Computed values

LAK on r²SCAN geometries gives a Ga atom (bonded to 5 O; 3.86 Å from the defect) at interstitial H (charge +1; as a hydroxyl; nearest metals Ga at 2.5 Å, Ga at 2.5 Å, In at 2.7 Å, In at 2.7 Å and In at 3.0 Å) in amorphous InGaZnO4 (cooled at 3 K/ps) (remark: such values missed their lab check; a learned potential made the glass) a ⁷¹Ga NMR quadrupolar coupling parameter C_Q of -20.2 MHz.